With HSE06, we obtain for substitutional Lu on the Sc site (Lu(Sc)) (12-fold site) in Sc6MoAs2 in P-62m (substitution level 1/18) a N(E) within ~0.4 eV of EF of 0.416 states/eV per atom.
Calculations on substitutional Mo on the vanadium site (Mo(V)) (site 2 of 2) in WV2IrO8 in Imm2 (substitution level 1/6) with PBEsol yield a N(E) within ~0.4 eV of EF of 0.352 states/eV per atom, a spin polarisation of the electronic states near the Fermi level of 57.15 %, a net magnetic moment of the simulation cell (spin only) of 6.376 Bohr magnetons and a maximum local spin moment of 1.022 Bohr magnetons.